Computed values

At the SCAN level, neutral Sb on the Ge site in GeSb2Te4 (No. 55) (supercell size: 28 atoms, reference: pure elements) (remark: doubtful: it includes the strain energy of another functional's geometry) shows a formation energy E_f of 0.20 eV.

At the MACE-MPA-0 (machine-learned potential) level, a neutral vacancy on the Ga sublattice in CoGa4Al (No. 140) (supercell size: 24 atoms, reference: pure elements) shows a formation energy E_f of 0.73 eV.